DFT results

rutile SnO2 (No. 136), Sb at the Sn position, q = +1; DFT (r2SCAN); nearest-neighbor Sb–O distance (6 O atoms): 2.00 Å; Sb–O bond-stretching force constant (6 nearest O neighbours): 9.9 eV/Å²
rock-salt MgO, Sb at the Mg position, q = +3; DFT (r2SCAN); nearest-neighbor Sb–O distance (6 O atoms): 1.99 Å; Sb–O bond-stretching force constant (6 nearest O neighbours): 12.2 eV/Å²
sapphire (Al2O3), Sb at the Al position, q = +2; DFT (r2SCAN); nearest-neighbor Sb–O distance (3 O atoms): 1.93 Å; Sb–O bond-stretching force constant (3 nearest O neighbours): 18.3 eV/Å²; 4th to 6th shortest Sb–O interatomic distance: 2.00 Å; Sb–O stretching force constant for the 4th to 6th nearest O atoms: 11.1 eV/Å²
monoclinic Ga2O3, Sb at the Ga position, charge-neutral, on the Ga(oct) sublattice; DFT (PBEsol); 5th to 6th shortest Sb–O interatomic distance: 2.31 Å; Sb–O stretching force constant for the 5th to 6th nearest O atoms: 2.0 eV/Å²